{"compound": "Magnéli phase Ti5O9", "method": "derived from Berry phases for the Born charges (r²SCAN+U)", "maximum principal value of the titanium Born effective charge tensor [e]": 8.26}